With r2SCAN, we obtain for La12AlSi5 (Immm) an interband ε2 at 0.5 eV of 66, an interband ε2 at 0.75 eV of 46, an interband ε2 at 1 eV of 37, an interband ε2 at 1.25 eV of 34, an interband ε2 at 1.5 eV of 28 and an interband ε2 at 2 eV of 20.
Calculations on BaPdZnGe2 (I-4m2) with r2SCAN yield an interband ε2 at 3 eV of 11 and an interband ε2 at 5 eV of 7.4.
Calculations on ScZrNi4In2 (P-6m2) with r2SCAN yield an interband ε2 at 3 eV of 15 and an interband ε2 at 5 eV of 7.5.
With r2SCAN, we obtain for LaCo4Ga (P-6m2) an interband ε2 at 0.5 eV of 88, an interband ε2 at 0.75 eV of 62, an interband ε2 at 1 eV of 45, an interband ε2 at 1.25 eV of 31, an interband ε2 at 1.5 eV of 25 and an interband ε2 at 2 eV of 18.